Calculated properties

CoFeMn₂C₄ in I4̄, #82, -3.6% uniaxial strain along [001], other dimensions held by SOGGA → density of states N(E) averaged over approximately EF ± 0.2 eV 0.437 states/eV per atom, spin polarisation near the Fermi level -89.40 %, maximum local spin moment 0.669 μB